Calculated properties

When the gas-phase ligand exchange WH3F3 + SiH4 → WH4F2 + SiH3F is calculated with PBE0-D3(BJ)//ωB97X-D3(BJ) (remark: not checked against measurements), the ΔH_rxn at 298 K is -3.1 kJ mol⁻¹. We ran r²SCAN-D4//ωB97X-D3(BJ) on the gas-phase protolysis Pt(CH3)3Cp + CH3OH → Pt(CH3O)(CH3)3 + CpH (remark: the same calculation in ωB97M-V missed its lab check on transition metals' reaction enthalpies) and found that its ΔH_rxn at 298 K is 125.8 kJ mol⁻¹. When the protonolysis reaction Al(CH₃)₂Cl + CH₃C(O)OH → Al(CH₃C(O)O)(CH₃)₂ + HCl in the gas phase is calculated with CCSD(T)//ωB97X-D3(BJ), the ΔH_rxn at 298 K is -50.8 kJ mol⁻¹. When the gas-phase protolysis Cu(P(CH3)3)Cp + CH3OH → Cu(P(CH3)3)(CH3O) + CpH is calculated with ωB97M-V//ωB97X-D3(BJ) (remark: this method missed its lab check on transition metals' reaction enthalpies), the ΔH_rxn at 298 K is 80.6 kJ mol⁻¹, the Gibbs free energy of reaction at 100 °C and 1 bar is 72.1 kJ mol⁻¹, the Gibbs free energy of reaction at 200 °C and 1 bar is 70.1 kJ mol⁻¹, the Gibbs free energy of reaction at 300 °C and 1 bar is 68.2 kJ mol⁻¹ and the Gibbs free energy of reaction at 400 °C and 1 bar is 66.4 kJ mol⁻¹. When the exchange reaction WH(O)₂Cl(g) + BH₃(g) → WH₂(O)₂(g) + BH₂Cl(g) is calculated with ωB97M-V//ωB97X-D3(BJ) (remark: not checked against measurements), the ΔH_rxn at 298 K is 50.1 kJ mol⁻¹, the Gibbs free energy of reaction at 100 °C and 1 bar is 47.6 kJ mol⁻¹, the Gibbs free energy of reaction at 200 °C and 1 bar is 47.0 kJ mol⁻¹, the Gibbs free energy of reaction at 300 °C and 1 bar is 46.5 kJ mol⁻¹ and the Gibbs free energy of reaction at 400 °C and 1 bar is 46.0 kJ mol⁻¹. We ran PW6B95-D3(BJ)//ωB97X-D3(BJ) on the vapor-phase conversion of Pt(CH₂CHCH₂)₂ into PtH(CH₂CHCH₂)₂Br via HBr oxidative addition (remark: the same calculation in ωB97M-V missed its lab check on transition metals' reaction enthalpies; the path may end in a higher isomer of the product) and found that its ΔH_rxn at 298 K is -5.1 kJ mol⁻¹. We ran PBE0-D3(BJ)//ωB97X-D3(BJ) on the gas-phase ligand exchange MoCp2Cl2 + SiH3N(CH3)2 → Mo(N(CH3)2)Cp2Cl + SiH3Cl (remark: not checked against measurements) and found that its ΔH_rxn at 298 K is 52.4 kJ mol⁻¹. We ran ωB97M-V//ωB97X-D3(BJ) on the gas-phase reaction Ta(OH)₂I₃ + H₂O → Ta(OH)₃I₂ + HI (remark: this method missed its lab check on transition metals' reaction enthalpies) and found that its ΔH_rxn at 298 K is -18.9 kJ mol⁻¹, its Gibbs free energy of reaction at 100 °C and 1 bar is -22.9 kJ mol⁻¹, its Gibbs free energy of reaction at 200 °C and 1 bar is -24.5 kJ mol⁻¹, its Gibbs free energy of reaction at 300 °C and 1 bar is -26.3 kJ mol⁻¹ and its Gibbs free energy of reaction at 400 °C and 1 bar is -28.3 kJ mol⁻¹. We ran CCSD(T)//ωB97X-D3(BJ) on the gas-phase insertion Pt(CH3)2(CO)2 + SiF2 → Pt(SiF2CH3)(CH3)(CO)2 (remark: the same calculation in ωB97M-V missed its lab check on transition metals' reaction enthalpies) and found that its ΔH_rxn at 298 K is -236.2 kJ mol⁻¹. We ran ωB97M-V//ωB97X-D3(BJ) on the exchange reaction Mo(CH₃)Cl₃(g) + Al(CH₃)₃(g) → Mo(CH₃)₂Cl₂(g) + Al(CH₃)₂Cl(g) (remark: not checked against measurements) and found that its ΔH_rxn at 298 K is -44.0 kJ mol⁻¹, its Gibbs free energy of reaction at 100 °C and 1 bar is -47.7 kJ mol⁻¹, its Gibbs free energy of reaction at 200 °C and 1 bar is -49.1 kJ mol⁻¹, its Gibbs free energy of reaction at 300 °C and 1 bar is -50.7 kJ mol⁻¹ and its Gibbs free energy of reaction at 400 °C and 1 bar is -52.4 kJ mol⁻¹. When the exchange reaction RhF₆(g) + Ga(CH₃)₃(g) → Rh(CH₃)F₅(g) + Ga(CH₃)₂F(g) is calculated with ωB97M-V//ωB97X-D3(BJ) (remark: not checked against measurements; a species has a lower, rearranged form; a species is a high-lying quartet, not what would really form), the ΔH_rxn at 298 K is -220.6 kJ mol⁻¹, the Gibbs free energy of reaction at 100 °C and 1 bar is -236.4 kJ mol⁻¹, the Gibbs free energy of reaction at 200 °C and 1 bar is -240.8 kJ mol⁻¹, the Gibbs free energy of reaction at 300 °C and 1 bar is -245.3 kJ mol⁻¹ and the Gibbs free energy of reaction at 400 °C and 1 bar is -249.8 kJ mol⁻¹. When the gas-phase abstraction Ni(Me-amd)2 + OH → Ni(CH3NC(CH3)NCH2)(Me-amd) + H2O (Me-amd: N,N'-dimethylacetamidinate) is calculated with ωB97M-V//ωB97X-D3(BJ) (remark: this method missed its lab check on transition metals' reaction enthalpies; spin-contaminated), the ΔH_rxn at 298 K is -147.7 kJ mol⁻¹, the Gibbs free energy of reaction at 100 °C and 1 bar is -155.4 kJ mol⁻¹, the Gibbs free energy of reaction at 200 °C and 1 bar is -157.8 kJ mol⁻¹, the Gibbs free energy of reaction at 300 °C and 1 bar is -160.3 kJ mol⁻¹ and the Gibbs free energy of reaction at 400 °C and 1 bar is -162.8 kJ mol⁻¹. When the protonolysis reaction InF₃ + (CH₃)₃CNH₂ → In((CH₃)₃CNH)F₂ + HF in the gas phase is calculated with ωB97M-V//ωB97X-D3(BJ), the ΔH_rxn at 298 K is 17.4 kJ mol⁻¹, the Gibbs free energy of reaction at 100 °C and 1 bar is 24.3 kJ mol⁻¹, the Gibbs free energy of reaction at 200 °C and 1 bar is 26.8 kJ mol⁻¹, the Gibbs free energy of reaction at 300 °C and 1 bar is 29.3 kJ mol⁻¹ and the Gibbs free energy of reaction at 400 °C and 1 bar is 31.8 kJ mol⁻¹. We ran CCSD(T)//ωB97X-D3(BJ) on the gas-phase reaction Ru(OH)₂Cl₂ + H₂O → Ru(OH)₃Cl + HCl (remark: the same calculation in ωB97M-V missed its lab check on transition metals' reaction enthalpies) and found that its ΔH_rxn at 298 K is 17.6 kJ mol⁻¹. We ran CCSD(T)//ωB97X-D3(BJ) on the exchange reaction YCl₃(g) + Zn(C₂H₅)₂(g) → Y(C₂H₅)Cl₂(g) + Zn(C₂H₅)Cl(g) (remark: not checked against measurements) and found that its ΔH_rxn at 298 K is 64.5 kJ mol⁻¹. We ran r²SCAN-D4//ωB97X-D3(BJ) on the gas-phase silylation Ta(CH3O)5 + SiH4 → Ta(CH3O)4(SiH3) + CH3OH (remark: not checked against measurements) and found that its ΔH_rxn at 298 K is 130.5 kJ mol⁻¹. We ran PW6B95-D3(BJ)//ωB97X-D3(BJ) on the gas-phase protolysis TiCpCl3 + HI → TiCpCl2I + HCl (remark: the same calculation in ωB97M-V missed its lab check on transition metals' reaction enthalpies) and found that its ΔH_rxn at 298 K is 4.0 kJ mol⁻¹. When the gas-phase ligand exchange Al(CH3)2Cl + SnCl4 → Al(CH3)Cl2 + Sn(CH3)Cl3 is calculated with PW6B95-D3(BJ)//ωB97X-D3(BJ) (remark: not checked against measurements), the ΔH_rxn at 298 K is -87.1 kJ mol⁻¹. When the gas-phase abstraction Rh(C2H4)2(acac) + Cl → Rh(CH3C(O)CHC(CH2)O)(C2H4)2 + HCl (acac: acetylacetonate) is calculated with PW6B95-D3(BJ)//ωB97X-D3(BJ) (remark: the same calculation in ωB97M-V missed its lab check on transition metals' reaction enthalpies), the ΔH_rxn at 298 K is -41.2 kJ mol⁻¹. When the gas-phase silylation Ti(CH3)2Cp2 + SiH4 → Ti(SiH3)(CH3)Cp2 + CH4 is calculated with r²SCAN-D4//ωB97X-D3(BJ) (remark: not checked against measurements), the ΔH_rxn at 298 K is -57.4 kJ mol⁻¹. We ran PW6B95-D3(BJ)//ωB97X-D3(BJ) on the exchange reaction TiH₃I(g) + SiH₄(g) → TiH₄(g) + SiH₃I(g) (remark: not checked against measurements) and found that its ΔH_rxn at 298 K is 124.2 kJ mol⁻¹. We ran r²SCAN-D4//ωB97X-D3(BJ) on the protonolysis reaction RuCl₄ + (CH₃)₃CNH₂ → Ru((CH₃)₃CNH)Cl₃ + HCl in the gas phase (remark: the same calculation in ωB97M-V missed its lab check on transition metals' reaction enthalpies; a ground state's spin is unsure) and found that its ΔH_rxn at 298 K is -38.8 kJ mol⁻¹. When the gas-phase reaction GeClF₃ + HF → GeF₄ + HCl is calculated with r²SCAN-D4//ωB97X-D3(BJ), the ΔH_rxn at 298 K is 5.0 kJ mol⁻¹. We ran PW6B95-D3(BJ)//ωB97X-D3(BJ) on the gas-phase protolysis Al(CH3CH(CH3)O)(CH3)2 + CH3C(O)OH → Al(CH3CH(CH3)O)(CH3C(O)O)(CH3) + CH4 and found that its ΔH_rxn at 298 K is -217.1 kJ mol⁻¹.